Simulation summary

compound & symmetry & theory & remark & BaSr$_{2}$Mg–BaSr$_{2}$In mixing energy (P4mm endmembers as reference) [meV/atom] \\
\hline
tetragonal Ba$_{4}$InMg$_{3}$Sr$_{8}$ & I4mm & HISS+SOC & doubtful: it includes the strain energy of another functional's geometry & -6.121 \\